r2SCAN+rVV10 run on clean Ge(100)-p(2×2) surface with asymmetric dimers, I atom (bonded to Ge of the surface) of reacted HI (split into I (on Ge) and H (on Ge)), adsorbed at an areal density of 0.78/nm² (remark: other products may be lower) finished: adsorbate–substrate bond distance d(I–Ge) = 2.56 Å, vertical distance above the highest heavy atom of the adsorbate-free surface = 1.9 Å